Calculations on Cu2ZnSiTe2Se2 (space group Fmm2) with HSE06 + spin-orbit coupling yield an intrinsic S at 600 K of -190 uV/K and an intrinsic S at 900 K of -162 uV/K.